DFT results

hexagonal lanthana (P-3m1), complex of H at an interstitial site and H at an interstitial site, charge -1, spin 1/2, about C2 symmetry, nucleus: La with 7 O at 2.35 to 2.87 Å and 1 H at 2.66 Å, 4.78 Å from the atom with the most spin, mean of 2 alike
functional: r2SCAN on HSE06 geometries
remark: this charge is never the stable one; the isotropic part lacks core polarization
¹³⁹La isotropic hyperfine coupling constant: 25.1 MHz
b(¹³⁹La) (A∥ = a_iso + 2b): 3.52 MHz